Calculated properties

According to rev-vdW-DF2, AlSeCl [No. 156] has a cell volume per atom of 25.9 Å³/atom.
According to DFT (PBEsol), MgHg3STe3 [No. 6] has a cell volume per atom of 31.7 Å³/atom.
At the DFT (PBEsol) level, Hf2TiSiGe [No. 26] shows a cell volume per atom of 17.2 Å³/atom.
According to r2SCAN meta-GGA, Au2In2SnBi [R3m] has a cell volume per atom of 25.5 Å³/atom.
According to HSE06 hybrid DFT, Ta2Re4W [C2/m] has a cell volume per atom of 15.6 Å³/atom.
According to r2SCAN meta-GGA, La2YRhPd2Sn3 [No. 38] has a cell volume per atom of 23.0 Å³/atom.
According to PET-OMAD-S (machine-learned potential), Mg8Ru3RhIr2Au2 [No. 6] has a cell volume per atom of 15.1 Å³/atom.
At the BEEF-vdW level, Mn3Co2IrSi6 [No. 12] shows a cell volume per atom of 11.2 Å³/atom.
According to PET-OMat-S (machine-learned potential), ScVAs2O8 [No. 12] has a cell volume per atom of 12.8 Å³/atom.
At the DFT (PBEsol) level, Fe2PtCo5Ni [No. 8] shows a cell volume per atom of 11.2 Å³/atom.
According to Stillinger-Weber (force field), CdHg3SSe3 [Amm2] has a cell volume per atom of 27.3 Å³/atom.
At the rVV10 level, SnAu2F8 [No. 2] shows a cell volume per atom of 15.0 Å³/atom.